LAK on r2SCAN geometries gives a hydroxyl's H at interstitial H (charge +1) in amorphous multicomponent oxide with In, Ga and Zn cations in a mole ratio of 1:2:1 (remark: such values missed their lab check, which had only other elements; a learned potential made the glass; some sites include a lasting rearrangement of the glass) a mean abs(C_Q) for ²H over the 3 sites whose O is coordinated to 2 In + 1 Zn of 0.264 MHz, a mean abs(C_Q) for ²H over the 5 sites whose O is coordinated to 1 In + 1 Ga of 0.201 MHz and a size of the quadrupole coupling C_Q of ²H (mean over the 3 sites where its O is bonded to 1 In, 1 Ga and 1 Zn) of 0.215 MHz.
LAK on r2SCAN geometries predicts that an H on metal at interstitial H (charge -1) in amorphous In-Ga-Zn oxide (In:Ga:Zn = 1:4:1) (remark: such values missed their lab check, which had only other elements; a learned potential made the glass; some sites include a lasting rearrangement of the glass; most sites probably have a lower form) has an arithmetic mean of the ²H C_Q magnitudes at 32 sites of 0.070 MHz, a minimum magnitude of the ²H quadrupolar coupling constant C_Q over 32 sites of 0.032 MHz, a ²H quadrupole coupling e²qQ/h (C_Q), largest magnitude among 32 sites of 0.119 MHz, a standard deviation (1σ) of the magnitude of the ²H quadrupolar coupling constant C_Q over 32 sites of 0.022 MHz, a size of the quadrupole coupling C_Q of ²H, mean over the 6 sites where it's bonded to 1 Ga of 0.078 MHz and a size of the quadrupole coupling C_Q of ²H, mean over the 7 sites where it's bonded to 2 Ga of 0.093 MHz.